First-principles data

crystal; symmetry; method; volume [Å³/atom]
Cr2KF6; No. 123; r²SCAN; 14.0